ordered Mg$_{0.125}$Zn$_{0.875}$Se (F$\bar{4}$3m, No. 216), Ru incorporated on the Mg sublattice, chemically ordered alloy by r²SCAN (remark: this charge state isn't settled) => Bader charge of the Ru atom in charge state 0 0.63 e
ordered Mg$_{0.5}$Zn$_{0.5}$O (Pmc2$_1$, No. 26), Ru incorporated on the Zn sublattice, chemically ordered alloy by r²SCAN (remark: this charge state isn't settled) => Bader charge of the Ru atom in charge state +1 1.38 e
ordered AlSb$_{0.5}$As$_{0.5}$ (P$\bar{4}$m2, No. 115), Ru incorporated on the Al sublattice, chemically ordered alloy by r²SCAN+rVV10 => Bader charge of the Ru atom in charge state +1 -0.04 e, Bader charge of the Ru atom in charge state 0 -0.05 e
magnesium aluminum oxide spinel, Ru in an interstitial position by r²SCAN (remark: this charge state isn't settled) => Bader charge of the Ru atom in charge state 0 -0.35 e